1. Rb₂PbCd₂Se₄ in No. 12: DFT-HSE06 (remark: without LO-TO splitting) maximum zone-center phonon frequency (no LO-TO splitting) 199 cm^-1
2. Nb₂Mo in No. 139: DFT-PBEsol (remark: without LO-TO splitting) maximum zone-center phonon frequency (no LO-TO splitting) 226 cm^-1
3. RbBaSbCl₆ in No. 149: PET-OMAD-S+D3(BJ) (machine-learned potential) (remark: doubtful: it relaxed to a cell whose proportions differ from the given one's by over 8%) ΔEf -1.8 eV/atom
4. Rb2LiIrBr6 in P-3m1, -2.4% biaxial strain in the (11-20) plane: DFT-PBEsol ε(0) 8
5. CaGeTe₂ in No. 166: DFT-r2SCAN ΔEf -0.9 eV/atom
6. CoIr₃Sb₄S₄ in No. 146: DFT-PBEsol conduction-band effective mass 0.44 m₀
7. CrB-type YGe in No. 63: rev-vdW-DF2 density of states N(E) averaged over approximately EF ± 0.4 eV 0.523 states/eV per atom
8. YHfSb in No. 129: DFT-r2SCAN average volume per atom 25 Å3/atom